DFT results

Formula & Symmetry & Case & Functional & Remark & Result \\
\hline
Sc2InAlN4 & Pmm2, #25 & - & mBJ & - & conduction-band effective mass 0.69 m0 \\
HgCdZn2S4 & P3m1 & Ga substituting for Zn (site 2 of 2), 1 in 8 & DFT-PBEsol & - & theoretical widest band gap in the vicinity of the Fermi level 0.400 eV; theoretical energy of the lowest unoccupied state relative to the highest occupied state 0.000 eV \\
Sc2In2GaN5 & Cm, #8 & S_N (site 4 of 5), 1 in 15 & r²SCAN+D3(BJ) & - & substitutional energy 1.7 eV \\
SnSi5(010) slab & Imm2, #44 & 11.9 Å film, hydrogen-capped & DFT-PBE & doubtful: it includes the strain energy of another functional's geometry & surface energy γ relative to the bulk crystal and gas-phase H2 0.146 J m-2 \\
PtNiSn2(010) slab & Pnnm, #58 & 3.5 Å film & SevenNet-l3i5 (machine-learned potential) & - & γ_surf 0.7 J m-2 \\
Sr2HfZrO6(001) slab & P21/c, #14 & 11.7 Å film & r²SCAN+rVV10 & - & ionization potential (IP) 6.0 eV \\
ordered BaTe0.5Se0.5 & P4/mmm, #123 & - & DFT-HSE06 & doubtful: it includes the strain energy of another functional's geometry & excess enthalpy over a mechanical mixture of Fm-3m BaTe and Fm-3m BaSe 35.51 meV/atom \\
WSeTe & P63mc & neutral Cu interstitial, 24-atom cell & DFT-PBE & - & theoretical widest band gap in the vicinity of the Fermi level 0.286 eV; theoretical energy of the lowest unoccupied state relative to the highest occupied state 0.000 eV \\
FeSi-type AuBe(001) slab & - & 11.6 Å film & DFT-r2SCAN & - & work function 4.8 eV \\
ordered Ge0.5Si2.5N4 & I-4, #82 & V_Si (q = 0) (site 1 of 2), 28-atom cell & PBE+D3 & - & theoretical widest band gap in the vicinity of the Fermi level 2.821 eV; theoretical energy of the lowest unoccupied state relative to the highest occupied state 0.000 eV \\
InGaAlAs3 & Imm2 & (010) surface, 10.4 Å film & r²SCAN+D3(BJ) & - & theoretical bandgap 1.0 eV \\
YSc2N3 & P-3m1 & O substituting for N (next to 3 Sc and 3 Y), 1 in 12 & DFT-PBEsol & - & density of states N(E) averaged over approximately EF ± 0.4 eV 0.086 states/eV per atom \\